First-principles data

When a Zn atom (bonded to 4 O; 3.29 Å from the defect) at an O vacancy (charge 0; the missing O was bonded to 2 In and 2 Ga; nearest metals In at 1.6 Å, Ga at 2.0 Å, Ga at 2.4 Å, In at 2.6 Å and Zn at 2.9 Å) in amorphous-phase InGaZnO4 is calculated with LAK on r2SCAN geometries (remark: such values missed their lab check; a learned potential made the glass), the zinc-67 quadrupolar coupling C_Q is -16.8 MHz.